Computed values

We ran r²SCAN+U on CaNi(AsO4)(OH) in P212121 and found that its magnetic moment is 0.00 μB per atom.
We ran DFT (r2SCAN) on In2RhRuLa6 in R-3 and found that its nearest neighbours (La–Ru) is 2.76 Å, its nearest neighbours (La–Rh) is 2.81 Å and its nearest neighbours (La–In) is 3.37 Å.
When GaInPd2Mg4 in P-6m2 is calculated with DFT (r2SCAN), the formation energy is -0.46 eV per atom.
When Pa2CrPbO8 in Cmmm is calculated with DFT (r2SCAN), the nearest neighbours (Cr–O) is 1.98 Å, the nearest neighbours (Pa–O) is 2.13 Å and the nearest neighbours (Pb–O) is 2.27 Å.
When Ir3VLa2P4 in P-4m2 is calculated with DFT (r2SCAN), the calculated band gap with spin-orbit coupling is 0.00 eV.
We ran DFT (r2SCAN) on BaGaSbO5 in C2/c and found that its volume is 14.3 Å³ per atom.
When RhBa3N3 in P63/m is calculated with DFT (r2SCAN), the magnetic moment is 0.08 μB per atom.
When GaNiTi in P-62m is calculated with DFT (r2SCAN), the electrons per atom (filled shells, Ti 3d) is 2.9, the band centre from the Fermi level (filled shells, Ti 3d) is -2.17 eV, the electrons per atom (filled shells, Ni 3d) is 8.8, the band centre from the Fermi level (filled shells, Ni 3d) is -2.54 eV, the electrons per atom (filled shells, Ga 4s) is 1.2 and the band centre from the Fermi level (filled shells, Ga 4s) is -7.29 eV.
We ran DFT (r2SCAN) on CaGdPd4In2 in P-6m2 and found that its electrons per atom (filled shells, Gd 5d) is 2.0, its band centre from the Fermi level (filled shells, Gd 5d) is -2.62 eV, its electrons per atom (filled shells, Gd 4f) is 7.1, its band centre from the Fermi level (filled shells, Gd 4f) is -5.46 eV, its electrons per atom (filled shells, Pd 4d) is 9.4 and its band centre from the Fermi level (filled shells, Pd 4d) is -3.05 eV.
When TaIn2RbCl8 in P2/m is calculated with r²SCAN+SOC, the valence spin splitting is 0.00 meV, the valence spin splitting coefficient α is 0.00 eV Å, the conduction spin splitting is 0.00 meV and the conduction spin splitting coefficient α is 0.00 eV Å.
We ran DFT (r2SCAN) on AlIn6Mg5 in Immm and found that its resistivity times mean free path along worst axis is 10.9 ×10⁻¹⁶ Ω m².
We ran DFT (r2SCAN) on Zr6B2CS3 in C2/m and found that its absorption of a small sphere in water (400 to 700 nm) is 14 μm²/μm³ and its absorption of a small sphere in water (700 to 1350 nm) is 10 μm²/μm³.
When Au2Pd3Fe in Cmmm is calculated with DFT (r2SCAN), the field gradient Vzz (Fe) is -0.50 ×10²¹ V/m² and the field gradient's asymmetry (Fe) is 0.66.
When ScCsO2 in I-42d is calculated with DFT (r2SCAN), the energy above hull is 0.0 meV/atom, the cohesive energy is 5.51 eV/atom and the density is 4.21 g/cm³.
When CsAgCl2 in Cmcm is calculated with r²SCAN+rVV10, the mean Bader charge (Cs) is 0.86 e, the mean Bader charge (Ag) is 0.56 e and the mean Bader charge (Cl) is -0.71 e.
We ran r²SCAN+rVV10 on AuAgCs4Br2 in I4/mmm and found that its calculated least direct gap with spin-orbit coupling is 1.52 eV.
We ran r²SCAN+U on PuScTlBr6 in P-31c and found that its electrons per atom (filled shells, Tl 6s) is 2.0, its band centre from the valence band top (filled shells, Tl 6s) is -6.45 eV, its electrons per atom (filled shells, Tl 6p) is 0.7, its electrons per atom (filled shells, Sc 3d) is 1.5, its electrons per atom (filled shells, Pu 6d) is 1.3 and its electrons per atom (filled shells, Pu 5f) is 5.8.
We ran DFT (r2SCAN) on Al4Y3La in P4/mmm and found that its interband ε2 (0.5 eV) is 4.8, its interband ε2 (0.75 eV) is 11, its interband ε2 (1 eV) is 23, its interband ε2 (1.25 eV) is 37, its interband ε2 (1.5 eV) is 39 and its interband ε2 (2 eV) is 32.
We ran hybrid DFT (HSE06) on Sc4As3P in Cmmm and found that its calculated band gap is 0.00 eV.
We ran DFT (r2SCAN) on PuCr2Na3S6 in C2/m and found that its effective density of valence states at 300 K is 1.4e+20 per cm³, its distance to the next valence band of its spin is 0.21 eV and its distance to the valence top of the other spin is 1.56 eV.
When Pu2BiK3Se6 in C2/m is calculated with r²SCAN+rVV10, the mean Bader charge (K) is 0.80 e, the mean Bader charge (Bi) is 1.20 e, the mean Bader charge (Pu) is 1.74 e and the mean Bader charge (Se) is -1.18 e.
We ran DFT (r2SCAN) on Zn2Rh3Ta in P4/mmm and found that its quadrupole coupling size (Zn) is 1.01 MHz and its highest NQR line (Zn) is 0.303 MHz.
We ran DFT (r2SCAN) on Rh9MoSc2 in P4/mmm and found that its wavelength (dip in reflectance) is 470 nm and its reflectance (dip in reflectance) is 59 %.
When phenakite-type lithium orthomolybdate is calculated with r²SCAN+SOC, the valence spin splitting is 0.00 meV, the valence spin splitting coefficient α is 0.00 eV Å, the conduction spin splitting is 0.00 meV and the conduction spin splitting coefficient α is 0.00 eV Å.
When Co7H4P6O24 in P-1 is calculated with r²SCAN+U, the mean Bader basin volume (Co) is 9.7 Å³, the mean Bader basin volume (H) is 1.2 Å³, the mean Bader basin volume (P) is 2.8 Å³ and the mean Bader basin volume (O) is 13.8 Å³.
We ran r²SCAN+U+rVV10 on MnLiRbI4 in I-4 and found that its electron effective mass is 2.50 electron masses.
When BaSrCo2O6 in P-6m2 is calculated with r²SCAN+U, the mean Bader charge (Ba) is 1.63 e, the mean Bader charge (Sr) is 1.69 e, the mean Bader charge (Co) is 1.60 e and the mean Bader charge (O) is -1.09 e.
We ran DFT (r2SCAN) on PtPdRhNb in I-4m2 and found that its interband ε2 (3 eV) is 46 and its interband ε2 (5 eV) is 7.3.
We ran r²SCAN+U on TlBe2MoF8 in R-3 and found that its electron density of states mass is 0.50 m_e, its effective density of conduction states at 300 K is 8.9e+18 per cm³, its distance to the next conduction band of its spin is 0.42 eV, its distance to the conduction bottom of the other spin is 0.11 eV, its hole mass is 29 m_e and its hole density of states mass is 9.0 m_e.
We ran DFT (r2SCAN) on Cu3PmS3 in R-3 and found that its electron effective mass is 0.72 electron masses.
When Pt3NiY2Ge4 in P-4m2 is calculated with DFT (r2SCAN), the calculated band gap is 0.00 eV.
When PuCa3O6 in R-3 is calculated with r²SCAN+U, the formation energy is -3.16 eV per atom.